Calculated properties

amorphous InGaZnO4, O atom (of a hydroxyl; neighbours Ga at 1.89 Å (which has 5 O), In at 2.08 Å (5 O); H at 1.013 Å; 1.01 Å from the defect) at interstitial H (charge +1; as a hydroxyl; nearest metals Ga at 2.5 Å, In at 2.6 Å, In at 2.7 Å, In at 2.9 Å and Ga at 2.9 Å), 1 eV broadening, energy scale calibrated to ZnO's measured peak by r2SCAN with half a core hole (remark: such values missed their lab check; a learned potential made the glass; includes a lasting rearrangement of the glass) → onset of the O K-edge absorption (where the cross-section reaches 0.25 Mb) 532.74 eV, centroid of the O K-edge absorption (over 528 to 548 eV) 540.42 eV, peak energy of the O K-edge absorption (1st of 2 peaks) 536.1 eV, peak energy of the O K-edge absorption (2nd of 2 peaks) 542.2 eV